Formula & Symmetry & System & Theory & Result \\
\hline
monoclinic Bi2Hg4TaO3F7 & Pc & wavelength: 633, thickness: 10 & r2SCAN+rVV10 & minimum plasma frequency over polarization directions 0.02 eV; ωp,mid/ωp,max (principal values) 0.58; spectral width of the transparent region above the lowest plasmon frequency 1.88 eV; reflectance at 633 nm 46 %; plasmonic figure of merit −ε′/ε″ at 633 nm 0.00; CIELAB lightness 71 \\
Hg2WO4 & P21/c & - & r2SCAN with independent particles and HSE06's gap, at 589 nm & birefringence at 589 nm (if below the direct band gap) 0.249; n at 589 nm (for ħω < direct Eg) 2.14 \\
tetragonal platinum hafnium oxide (Pt2HfO6) & P42/mnm & - & DFT-r2SCAN & magnetic moment 0.0 μB/atom \\
triclinic Rb3As4OBr4Cl2F7(1-21) slab & P1 & - & DFT-r2SCAN & surface formation energy 0.1 J/m^2 \\